DFT results

| Compound | Symmetry | Case | Functional | Remark | Highest Γ-point phonon frequency [1/cm] |
|---|---|---|---|---|---|
| LaCuGe | P-6m2 | - | r2SCAN | without LO-TO splitting | 213 |
| Al2GeO | I-42d | - | SevenNet-l3i5 (machine-learned potential) | without LO-TO splitting | 867 |
| CrAg₃S₄ | P4̄3m | - | MACE-MPA-0 (machine-learned potential) | without LO-TO splitting | 356 |
| C₈H₆O₄ | P1̄ | P = 4 GPa | r2SCAN+D3(BJ) | without LO-TO splitting | 3305 |
| Fe₃CoMn₂ | C2/m | - | SevenNet-0 (machine-learned potential) | without LO-TO splitting | 259 |
| Zr3GeO | Cmcm | - | SevenNet-l3i5 (machine-learned potential) | without LO-TO splitting | 469 |
| Sc₂PtAl₄Si₂ | I4/mmm | - | SevenNet-0 (machine-learned potential) | without LO-TO splitting | 348 |
| HfMo₃N₂ | P4mm | - | HSE06 | without LO-TO splitting | 629 |
| Co3PtNi2 | P3m1 | - | MACE-MPA-0 (machine-learned potential) | without LO-TO splitting | 253 |
| FeMoSe₄ | P2/c | - | PET-OMat-S (machine-learned potential) | without LO-TO splitting | 287 |
| CSe2 | P42/mnm | at 3 GPa | LDA | without LO-TO splitting | 1298 |
| BeCd₃S₂Se₂ | R3m | - | r2SCAN | without LO-TO splitting | 590 |
| MgCuP | P4/nmm | - | PBEsol | without LO-TO splitting | 343 |
| In₄GeO₃ | I4/mmm | - | MACE-MPA-0 (machine-learned potential) | without LO-TO splitting | 296 |
| C₈H₉NSe | P1̄ | P = 1 GPa | rVV10 | without LO-TO splitting | 3113 |
| Ge4SnSe2Te3 | R-3m | - | PET-OMat-S (machine-learned potential) | without LO-TO splitting | 180 |
| NbMo | Pm-3m | - | HSE12s | without LO-TO splitting | 265 |
| In5GaNAs5 | Cm | - | PET-OMat-S (machine-learned potential) | without LO-TO splitting | 484 |
| Mo₆SnPb | Pm3̄ | - | PET-OMAD-S (machine-learned potential) | without LO-TO splitting | 240 |
| CdSnSTe | P4/mmm | - | PET-MAD-S 1.6 (machine-learned potential) | without LO-TO splitting | 163 |
| C20H12As4S4 | C2/c | - | rVV10 | without LO-TO splitting | 3158 |
| cooperite (PtS) | - | (001) biaxial strain, ε = -0.75% | PET-OMAD-S (machine-learned potential) | without LO-TO splitting | 462 |
| Cs₂PoI₆ | Fm3̄m | (110) biaxial strain, ε = +3% | PBEsol | without LO-TO splitting | 141 |
| Fr₄CaP₂ | R3̄m | - | PBEsol | without LO-TO splitting | 309 |
| CdGeTe | P3m1 | - | rVV10 | without LO-TO splitting | 133 |
| NbCu₇ | Fm3̄m | - | PBEsol | without LO-TO splitting | 269 |
| Hg₆SSe₂Te₃ | Pmm2 | - | r2SCAN | without LO-TO splitting | 232 |
| Nb₂Ni₂Zn₃ | C2/m | - | MACE-MPA-0 (machine-learned potential) | without LO-TO splitting | 266 |
| Y8AlSb3Te4 | R-3m | - | MACE-MPA-0 (machine-learned potential) | without LO-TO splitting | 245 |
| Na2ZrSeO6 | R-3 | - | MACE-MPA-0 (machine-learned potential) | without LO-TO splitting | 731 |
| hexagonal K₃Bi | P6₃/mmc | P = 1 GPa | LDA | without LO-TO splitting | 147 |
| PdPbF₆ | R3̄m | - | N12 | without LO-TO splitting | 563 |